DFT results

| formula | system | functional | remark | initial-state contribution to the Zn 1s binding energy shift from the average over Zn atoms in the defect-free film [eV] | Zn 1s binding energy shift without final-state effects, relative to the same atom in the absence of the defect [eV] |
|---|---|---|---|---|---|
| amorphous Ga-Zn oxide (Ga:Zn = 1:5) | Zn atom (with a share of the trapped electrons; neighbours O at 1.92 and 2.00 Å; nearest metal Ga at 2.34 Å; 4.21 Å from the defect) at an O vacancy holding one H (charge -1; as H on metal; the missing O was bonded to 2 Ga and 1 Zn; nearest metals Ga at 1.7 Å, Zn at 1.8 Å, Ga at 2.5 Å, Zn at 3.1 Å and Zn at 3.3 Å) | r²SCAN | not checked against measurements; a learned potential made the glass; metals trap two of the electrons, and in HSE06 such forms are almost never as stable as charge +1; without the cell's charged background, about 0.2 eV higher per unit of positive charge; with the core hole its sign may differ | 1.17 | 0.57 |